Computed values

Crystal, Space group, Case, Theory, Enthalpy of formation [eV per atom]
TaMoCo3Al3, Pmm2, -, GGA-PBEsol, -0.17
rhombohedral TaTi3V6W2, R-3m, R-3m order with 50% unlike pairs, GGA-PBEsol, -0.01